| formula | symmetry | method | remark | Pugh's ductility index (B/G) | compressional wave velocity [km/s] | transverse speed of sound [km/s] | mean sound velocity vm [km/s] | ΘD [K] | minimal lattice thermal conductivity (k_min) [W/(m·K)] |
|---|---|---|---|---|---|---|---|---|---|
| AgMgGaSe3 | Cm | r2SCAN+rVV10 | - | 3.67 | 3.96 | 1.77 | 2.00 | 203 | 0.49 |
| Cu6Zn2Al | C2/m | r2SCAN | metallic, and in good metals electrons carry most of the heat | 3.43 | 4.93 | 2.26 | 2.55 | 330 | 0.99 |
| ScCu2Ga2 | Immm | r2SCAN | metallic, and in good metals electrons carry most of the heat | 1.92 | 5.16 | 2.86 | 3.19 | 383 | 0.99 |
| Ni9S8 | Fm-3m | r2SCAN | metallic, and in good metals electrons carry most of the heat | 2.62 | 5.47 | 2.75 | 3.09 | 375 | 1.0 |
| Ta4Fe4Si7 | I4/mmm | r2SCAN | metallic, and in good metals electrons carry most of the heat | 1.58 | 6.29 | 3.68 | 4.09 | 516 | 1.4 |
| DyPd2Ge | Pnma | r2SCAN | metallic, and in good metals electrons carry most of the heat | 2.80 | 4.31 | 2.12 | 2.38 | 270 | 0.69 |
| La3OsO7 | Cmcm | r2SCAN | - | 1.93 | 5.39 | 2.98 | 3.32 | 405 | 1.1 |
| La6Sb2AsSe3 | C2/m | r2SCAN+rVV10 | metallic, and in good metals electrons carry most of the heat | 1.79 | 4.32 | 2.45 | 2.72 | 259 | 0.52 |